formula & case & method & remark & Bader charge of the attacked Si [e] & Bader charge of the leaving O [e] \\
\hline
amorphous La2Si2O7 & reaction Si-O + CH3OH → Si-OCH3 + H-O of one molecule with one Si-O bond, at one 1.62 Å bond picked for a low transition state, with the attacked Si bonded to 4 O, and the leaving O to 1 Si and 2 La at angles of 85° and 125° to the bond, before the molecule comes & r2SCAN+rVV10 & a learned potential made the glass & 3.20 & -1.56 \\